formula; space group; system; method; result
Mg2Zn3Se5; I-4m2; (100) surface, 4.1 Å film; HSE06; EA 3.11 eV
Sn6GeO8; P63mc; neutral vacancy on the oxygen sublattice (V_O) (site 1 of 4), supercell size: 30 atoms; HSE06; "calculated width of the largest electronic gap close to E_F 1.542 eV; calculated HOMO-LUMO gap 1.542 eV"